{"formula": "a-SiO2 (4.1 OH/nm²)", "case": "reaction [C5H15N2Si]* + Ru(tmm)(CO)3 → [C5H15N2Si]Ru(tmm)(CO)2* + CO (Ru(tmm)(CO)3 = tricarbonyl(trimethylenemethane)ruthenium) at a full inhibitor layer of tris(dimethylamino)(methyl)silane (bound by SiMe(NMe2)3 + H* → SiC5H15N2* + C2H7N; 1.4 per nm²), less one molecule per cell,, A = 1.45 nm², P = 10 Pa", "xc": "transition-state theory on optB88-vdW//r2SCAN+rVV10", "remark": "not checked against measurements; an unconfirmed saddle; one patch of a glass that a learned potential made; the slab has a lower form; with estimated vibrations", "log10 of the rate constant of the reaction from the adsorbed state in s⁻¹ (250 °C)": -11.1}
{"formula": "a-HfO2 (6.7 OH/nm²)", "case": "reaction O-H* + HfCp2Me2 → O-Hf(C5H5)Me2* + CpH (HfCp2Me2 = bis(cyclopentadienyl)dimethylhafnium) at a full inhibitor layer of bis(dimethylamino)dimethylsilane (bound by SiMe2(NMe2)2 + H* → SiC4H12N* + C2H7N; 1.7 per nm²), less one molecule per cell,, A = 1.19 nm², P = 10 Pa", "xc": "transition-state theory on rev-vdW-DF2//r2SCAN+rVV10", "remark": "not checked against measurements; from a constrained structure, not a true saddle; one patch of a glass that a learned potential made; with estimated vibrations", "log10 of the rate constant of the reaction from the adsorbed state in s⁻¹ (250 °C)": -6.6}
{"formula": "a-Al2O3 (7.2 OH/nm²)", "case": "reaction Mo(CO)6 → Mo(CO)5* + CO at a full inhibitor layer of ethanol (bound by EtOH + OH* → C2H5O* + H2O; 5.4 per nm²), A = 1.11 nm², P = 10 Pa", "xc": "transition-state theory on HSE06-D3(BJ)//r2SCAN+rVV10", "remark": "not checked against measurements; a higher saddle may lie on the way; a surface atom is drawn up, over an unknown barrier; an unconfirmed saddle; one patch of a glass that a learned potential made; the slab has a lower form; with estimated vibrations", "log10 of the rate constant of the reaction from the adsorbed state in s⁻¹ (250 °C)": -17.0}
{"formula": "bare Ru(0001) surface", "case": "reaction [C5H14NSi]* + Ti(NMe2)4 → NMe2* + [C5H14NSi]Ti(NMe2)3* (Ti(NMe2)4 = tetrakis(dimethylamido)titanium) at a full inhibitor layer of (dimethylamino)trimethylsilane (bound by SiMe3(NMe2) → SiC5H14N* + ½ H2; 1.9 per nm²), A = 1.57 nm², P = 10 Pa", "xc": "transition-state theory on optB88-vdW//r2SCAN+rVV10", "remark": "not checked against measurements; from a constrained structure, not a true saddle; with estimated vibrations", "log10 of the rate constant of the reaction from the adsorbed state in s⁻¹ (250 °C)": -12.3}